Computed values

Formula, Space group, Case, Method, Remark, Result, observed
PtPd3Ge2Si2, Pm, -, GGA-PBE, -, formation energy per atom -0.5 eV atom⁻¹, -
A15 Nb3Ga, Pm-3n, -, GGA-PBEsol, -, ρ 8.631 g cm⁻³; average nearest-neighbor distance 2.635 Å; a-axis lattice constant 5.118 Å; average nearest-neighbor distance around Nb (CN = 14) 2.974 Å, "a = 5.17 Å (arc-melted, annealed)"
BiInAg9Au, Amm2, -, PET-MAD-S 1.6 (machine-learned potential), -, bulk elastic modulus 81 GPa, -
(10-10)-oriented 4H-silicon carbide surface, -, "8.0 Å film, hydrogen-capped", PET-OMat-S (machine-learned potential), -, surface energy referenced to the bulk and molecular H2 -0.171 J m⁻², -
BaAl2Te4, I422, "(100) surface, 8.5 Å film", rev-vdW-DF2, doubtful: it includes the strain energy of another functional's geometry, surface energy σ 0.3 J m⁻², -
clinocervantite (antimony tetroxide), -, "(001) slab, 3.9 Å film", PBE+D3(BJ), -, work function 5.8 eV, -
MnP-type PdSi, Pnma, "(010) surface, 5.2 Å film", GGA-PBEsol, -, work function 4.6 eV, -
Co3NiFe4, Im-3m, "Zn substituting for Ni, 1 in 4", GGA-PBE, -, "a-axis lattice constant 5.703 Å; doped-site bond distance d_avg, averaged over the 8 nearest neighbours 2.498 Å; ΔV_atom/V_atom 0.465 %", -
Sn3CdO4, -, "silver-on-tin substitution (site 2 of 2) in a sheet, 16.7% Ag", GGA-PBE, doubtful, work function 4.9 eV, -
Al2ZnSe2Te2, C2, -, MACE-MPA-0 (machine-learned potential), -, formation energy per atom -0.7 eV atom⁻¹, -
Mo3WS8, Pm, -, SCAN, -, density of states within about 0.4 eV of the Fermi energy 0.283 states/eV per atom, -
Ga3InSe4, P3m1, "neutral indium-site vacancy, 32-atom cell, from the pure elements", PBE+D3(BJ), -, ΔEf 3.0 eV, -
Sb6SSe4Te4, Cm, -, r2SCAN+D3(BJ), -, direction-averaged hole mass mh (harmonic mean) 0.244 mₑ, -
BiSbSeTe2, P2/m, -, r2SCAN+D3(BJ), -, effective mass of electrons 0.10 mₑ, -
Cu3Sn, P63/mmc, "(0001) surface, 4.2 Å film", GGA-PBEsol, -, surface energy σ 1.1 J m⁻², -
Ni3FeAgLiO8, R3m, -, GGA-PBEsol, -, formation energy per atom -1.0 eV atom⁻¹, -
(110)-oriented CaSrPBr surface, P4/mmm, 6.1 Å film, GGA-PBEsol, -, EA 2.7 eV, -
fluorite-type cobalt disilicide, -, -, WC, -, density of states within about 0.4 eV of the Fermi energy 0.360 states/eV per atom, -
ilmenite-type MgGeO3, R-3, "(11-20) surface, 4.9 Å film", LDA, -, average nearest-neighbor distance 1.856 Å; z_max − z_min of the slab's atomic positions 4.214 Å; shortest interatomic contact 1.792 Å, -
(11-20)-oriented Al3GaO6 surface, R-3, 9.7 Å film, GGA-PBE, -, IP 7.3 eV, -
zinc-blende gallium antimonide, -, "phosphorus-on-antimony substitution, 1 in 16", PET-OMAD-S (machine-learned potential), -, ΔE_sub -0.3 eV, -
Sn3SSe5, R3, "ultrathin sheet, 1 layer", PBE+D3(BJ), doubtful, IP 6.1 eV, -
Pt2GeSi, Pmc21, -, GGA-PBEsol, -, density of states within about 0.4 eV of the Fermi energy 0.261 states/eV per atom, -
(100)-oriented In3PAsSb surface, Imm2, 11.1 Å film, GGA-PBEsol, doubtful: it includes the strain energy of another functional's geometry, surface energy σ 0.5 J m⁻², -
Bi3Se4, R-3m, "ultrathin sheet, 1 layer", PBE+D4, doubtful: it includes the strain energy of another functional's geometry, formation energy per atom -0.3 eV atom⁻¹, -
InBr, Cmcm, "sheet, 1 layer", rev-vdW-DF2, -, average nearest-neighbor distance 3.016 Å; vertical distance between the top and bottom atoms 3.569 Å; a-axis lattice constant 4.562 Å, -
TaNb2WO8, Cmm2, "(010) surface, 3.5 Å film", GGA-PBEsol, -, surface energy σ 1.4 J m⁻², -
TlRbO, P4/nmm, "nitrogen-on-oxygen substitution, 1 in 8", PBE+D4, doubtful: it includes the strain energy of another functional's geometry, ΔE_sub 4.6 eV, -
(10-10)-oriented wurtzite aluminum nitride surface, -, 10.8 Å film, HSE, -, computed band-gap energy 3.8 eV, "bulk AlN (wurtzite, P63mc): band gap = 6.2 eV (300 K, direct)"
Sn3Si5, Amm2, -, GGA-PBEsol, -, a-axis lattice constant 4.081 Å; cell parameter along the b axis 8.304 Å; unit cell dimension c 11.76 Å, -
HfSiC2, P3m1, -, GGA-PBEsol, -, lowest optical phonon frequency at Γ (imaginary shown as negative) 160.9 cm^-1; mean high-frequency relative permittivity 11.97; zero-frequency electronic refractive index (directional average) 3.460, -
(11-20)-oriented AgAu surface, R-3m, 4.4 Å film, GGA-PBE, -, average nearest-neighbor distance 2.884 Å; z_max − z_min of the slab's atomic positions 2.873 Å; shortest interatomic contact 2.865 Å, -